First-principles data

Q: What does transition-state theory on optB88-vdW//r2SCAN+rVV10 (no better than guessing on published processes) give for the initial uptake of bis(ethylcyclopentadienyl)ruthenium after the inhibitor chlorotrimethylsilane (100 Pa; a full layer wherever it stays) on adsorbate-free Ru(0001) against model SiOCH (methylated a-SiO2, 2.8 Si-bound CH3 and 1.4 OH per square nanometre) (precursor partial pressure 10 Pa) (remark: r2SCAN+rVV10 missed its lab check on sticking probabilities; first steps on ideal surfaces, not a film's selectivity; one patch of a glass that a learned potential made; the limits are for a further step that takes 1 s or no time; the slab may have a lower form; this approach missed its lab check on selectivity; uptake on Ru(0001) may be too high; uptake on SiOCH may be too high)?
A: The lower limit of log10 r_uptake(Ru(0001)) − log10 r_uptake(SiOCH) at 150 °C is 14.4 and the upper bound on log10 of the uptake-rate ratio, Ru(0001) to SiOCH, at 150 °C is 18.1.

Q: What does transition-state theory on r2SCAN+rVV10 give for the reaction O-H* + RuCp2 → O-Ru(C5H5)* + CpH (RuCp2 = bis(cyclopentadienyl)ruthenium) on amorphous TiO2 with 4.1 OH per 100 Å² of surface (in-plane cell area 1.46 nm², pressure of the gas 10 Pa) (remark: this method missed its lab check on sticking probabilities; one patch of a glass that a learned potential made)?
A: The log10 of the net rate per site in s⁻¹ at 150 °C, ignoring competing reactions is -8.1, the log10 of the net rate per site in s⁻¹ at 250 °C, ignoring competing reactions is -6.7, the log10 of the net rate per site in s⁻¹ at 350 °C, ignoring competing reactions is -5.7 and the log10 of the net rate per site in s⁻¹ at 450 °C, ignoring competing reactions is -5.0.

Task: estimate the rev-vdW-DF2 result for the band of the antisymmetric Si-O stretch of O bonded to two Si (the lower in wavenumber of 2 such; one mode per cell) at the reacting site after the step O-H* + O-SiH3* → (O)2SiH2* + H2 (earlier: SiH3(NiPr2) binds at O-H and loses NiPr2 as HNiPr2) on SiO2 (amorphous, surface OH: 4.1 nm⁻²) (supercell cross-section 1.5 nm²) (remark: such values missed their lab check in r2SCAN+rVV10; one small patch, and a learned potential made the glass; the product may have lower forms).
Answer: ν̃_harm 1000 cm-1

Task: estimate the r2SCAN result for an O atom (bonded to 2 Ga; 3.23 Å from the defect) at an O vacancy holding one H (charge +1; as H on metal; the missing O was bonded to 3 Ga; nearest metals Ga at 1.7 Å, Ga at 1.8 Å, Ga at 2.2 Å, Ga at 3.5 Å and Ga at 3.5 Å) in amorphous GaZnO_x (Ga/Zn = 5/1) (remark: such values missed their lab check; a learned potential made the glass).
Answer: ¹⁷O C_Q -5.28 MHz and ηQ 0.86

Task: estimate the LAK on r2SCAN geometries result for an In atom (bonded to 6 O; 3.26 Å from the defect) at interstitial H (charge -1; as H on metal; nearest metals Ga at 1.7 Å, Ga at 1.8 Å, Ga at 2.3 Å, Ga at 2.8 Å and In at 3.3 Å) in amorphous InGaO_x (In/Ga = 1/5) (remark: such values missed their lab check, which had only other elements; a learned potential made the glass; usually not the lowest form at this charge).
Answer: ¹¹⁵In nuclear quadrupole coupling constant (C_Q) -243 MHz

Task: estimate the PBE0-D3(BJ)//ωB97X-D3(BJ) result for gaseous InH2Et (name: ethyldihydridoindium) (remark: not checked against measurements).
Answer: IP_vert 9.08 eV, IP_ad 8.06 eV, EA_v 0.19 eV, AEA 0.47 eV and vertical detachment energy (VDE) of the anion 1.10 eV

Task: estimate the scalar-relativistic Hartree-Fock result for the isolated neutral Rb–Hf diatomic system (lowest electronic state found, unrestricted calculation) (remark: unlike r2SCAN's).
Answer: net number of unpaired spins at a separation of 0.4 Å 3, net number of unpaired spins at a separation of 0.6 Å 3, net number of unpaired spins at a separation of 0.7 Å 3, net number of unpaired spins at a separation of 0.8 Å 3, net number of unpaired spins at a separation of 0.9 Å 3 and net number of unpaired spins at a separation of 1.2 Å 3

Task: estimate the HSE06 result for polar orthorhombic (Pca21) HfO2 with uncompensated vacancies on 4.69% of the O sites (stress-free, Hf32O61 cell, single domain, axis 1 the long one and 3 along the polarization as counted from fluorite) (remark: not checked against measurements).
Answer: 33 component of the piezoelectric strain tensor d -3.0 pm/V, 31 component of the piezoelectric strain tensor d -2.8 pm/V, 32 component of the piezoelectric strain tensor d -1.4 pm/V, 15 component of the piezoelectric strain tensor d -2.4 pm/V, 24 component of the piezoelectric strain tensor d 5.8 pm/V and film piezoelectric modulus d33,f under substrate clamping, along c -4.22 pm/V

Q: What does r2SCAN-D4/SMD//B3LYP-D4 give for OH⁻ attack on a SiH2F-GeH3 cluster representing SiGe with Si–Ge bond rupture in aqueous medium (associative attack at 1 molar etchant, with 3 more water molecules included explicitly) (remark: this method missed its lab check; the change with temperature is unreliable; rough, as its top isn't a saddle; ωB97M-V's barriers for Ge and SiGe are far above those from measured etch rates)?
A: The decadic logarithm of the Eyring–Polanyi rate per bond in s⁻¹ at 80 °C with etchant at 1 mol dm⁻³ is 6.6.

Task: estimate the r2SCAN result for Mn on Al's site at the superlattice intrinsic stacking fault on (111) in Al3Sc [Pm-3m] (with a shift of 1/3[-1-12]).
Answer: Bader charge of Mn at the site nearest the fault plane -0.45 e, dNN(Mn), site closest to fault plane 2.729 Å, Q_Bader(Mn), far from the fault -0.36 e, Mn nearest-neighbour distance far from the fault plane 2.832 Å and relaxation volume at a bulk-like site far from the fault plane 0.7 Å3

Q: What does r2SCAN give for nickel on the cobalt site (Ni_Co) in fluorite-type cobalt disilicide (remark: not checked against measurements)?
A: The isotropic elastic dipole (positive for lattice expansion) is 0.9 eV.

Q: What does optB88-vdW//rev-vdW-DF2 give for CHCHCHCH adsorbed on the Si-terminated C54 TiSi2(111) surface (remark: the same calculation in rev-vdW-DF2 missed its lab check)?
A: The formation energy w.r.t. CH4(g) + H2(g) is 4.21 eV.

Q: What does PBEsol on r2SCAN+rVV10 geometries give for rutile TiO2 codoped with 1 Al_Ti and 1 F_O per 8 f.u. (most stable configuration found, (001)-oriented film, -2% in-plane biaxial strain, Cm symmetry, axes of the ideal rutile cell, a ≤ b) (remark: not checked against measurements)?
A: The mean Born effective charge Z*aa of Al is 3.62 e, the average Z*bb(Al) is 3.62 e, the mean Born effective charge Z*cc of Al is 3.83 e, the mean Born effective charge Z*aa of Ti is 5.98 e, the average Z*bb(Ti) is 5.98 e and the mean Born effective charge Z*cc of Ti is 6.88 e.

Task: estimate the HSE06 on r2SCAN+rVV10 geometries result for substitutional Si_Hf defect at the (110) 180° domain wall of Pca2_1 Hf0.5Zr0.5O2 (with the tetragonal pattern reversed and the polar layers in register, cations ordered in planes that alternate along c, charge 0, defect at (0.5, 0.5, 0) of the non-polar parent's cell, one defect per 74 Å² of wall, wall moving with oxygen crossing the cation plane) (remark: not checked against measurements; depends on the cell's width).
Answer: domain-wall motion barrier without the defect, for the same wall area 0.283 eV

Q: What does r2SCAN give for a Zn atom (bonded to 5 O; 2.64 Å from the defect) at interstitial H (charge +1; as a hydroxyl; nearest metals Zn at 2.4 Å, Zn at 2.6 Å, Zn at 2.9 Å, In at 2.9 Å and In at 3.4 Å) in amorphous In-Ga-Zn-O (In:Ga:Zn = 1:1:2) (remark: not checked against measurements; a learned potential made the glass; without the cell's charged background, about 0.2 eV higher per unit of positive charge; with the core hole its sign may differ)?
A: The Zn 1s binding energy shift without final-state effects, relative to the Zn average in the defect-free film is 0.38 eV and the initial-state Zn 1s core-level binding energy shift relative to the same atom in the defect-free structure is 0.33 eV.

Task: estimate the r2SCAN+rVV10 result for a surface O atom (bonded to H and Al, and to Hf of the adsorbate; donating an H bond to O; level with the adsorbate-free surface's top heavy atom) beside the adsorbed product of the step O-H* + Hf(NMe2)4 → O-Hf(NMe2)3* + HNMe2 on AlN(10-10) with one OH on each surface Al atom and one H on each surface N atom (adsorbate coverage of 1.08 per nm²) (remark: the surface is metastable, as it has a lower form; the product may have lower forms).
Answer: internuclear distance of the oxygen-hydrogen bond 0.97 Å, internuclear distance of the oxygen-aluminum bond 1.75 Å, r(O_surf–Hf_ads) 2.36 Å and length of the hydrogen bond donated to oxygen, measured between H and the acceptor 1.97 Å

Q: What does HSE06 give for carbon in an interstitial position (C_i) in corundum (aluminium oxide) (charge +3, spin 1/2, about C1 symmetry, nucleus: O with 1 C at 1.37 Å and 3 Al at 1.95 to 2.24 Å, 1.37 Å from the atom with the most spin) (remark: a lower, rearranged state exists)?
A: The p contribution to the site's PAW-sphere spin magnetisation is 0.051 electrons.

Q: What does optB88-vdW//rev-vdW-DF2 give for the CHOH* → HCO* + H* step on the Al-terminated γ-TiAl(110) slab (remark: the same calculation in rev-vdW-DF2 missed its lab check)?
A: The activation energy (Ea) relative to the adsorbed reactant state is 0.34 eV.

Task: estimate the RPBE on r2SCAN geometries result for ruthenium on an aluminum site at an antiphase domain boundary lying on (112) in nickel monoaluminide (NiAl) [Pm-3m] (displacement vector 1/2[11-1]) (remark: not checked against measurements; may be too low, as whole planes slid).
Answer: E_seg at the site nearest the fault plane, negative for binding -0.849 eV

Q: What does HSE06 give for interstitial Al in diamond cubic Si [Fd-3m] (in its lowest form at each charge)?
A: The isotropic elastic dipole in charge state +2 with the Fermi level at the VBM (positive for lattice expansion) is 7.6 eV.

Q: What does PBEsol ΔSCF on r2SCAN+rVV10 geometries give for a surface Ti atom (bonded to 5 N, and to N of the adsorbate; 0.2 Å above the adsorbate-free surface's top heavy atom) beside the adsorbed product of the step Hf(NMe2)4 → Hf(NMe2)3* + NMe2* on bare, unpassivated (100) TiN (adsorbate coverage of 0.86 per nm²) (remark: its lab check passed, but had no case like this; the program warned about the relaxation's electronic state; the product may have lower forms)?
A: The ΔEB(Ti 2p3/2) relative to the substrate line is 0.40 eV.

Q: What does HSE06 on r2SCAN+rVV10 geometries give for Ca+Zr co-substituted AlN in the zinc blende structure (cation site fractions: Ca 25%, Zr 25%) (unstressed, disorder represented by a single Al24Ca12Zr12N48 quasirandom cell) (remark: not checked against measurements)?
A: The energy above the wurtzite phase is 149.4 meV per formula unit.

Task: estimate the HSE06 on r2SCAN geometries result for an In atom (neighbours O at 2.06, 2.13, 2.15, 2.17 and 2.20 Å; nearest metal In at 3.19 Å; 2.5 Å from the defect) at interstitial H (charge +1; as a hydroxyl; nearest metals In at 2.5 Å, In at 2.7 Å, Zn at 2.8 Å, In at 2.9 Å and In at 3.0 Å) in amorphous In-Ga-Zn-O (In:Ga:Zn = 5:1:3) (remark: such values missed their lab check, which had only other elements; a learned potential made the glass).
Answer: ¹¹⁵In nuclear quadrupole coupling constant (C_Q) 196 MHz and ηQ 0.81

Q: What does HSE06 on r2SCAN geometries give for an O atom (neighbours Ga at 1.89 Å (which has 4 O), Zn at 1.98 Å (4 O), Zn at 2.15 Å (5 O); H at 2.23 Å; 2.23 Å from the defect) with the most spin in its sphere at interstitial H (charge 0; as H on metal; nearest metals Zn at 1.7 Å, Ga at 2.2 Å, Zn at 2.8 Å, Ga at 2.8 Å and Ga at 3.0 Å) in amorphous InGaZnO4 (remark: a learned potential made the glass; this form is never the stable one in HSE06)?
A: The s-orbital spin population in the atom's PAW sphere is 0.007 electrons and the p spin population ρp inside the atom's PAW sphere is 0.239 electrons.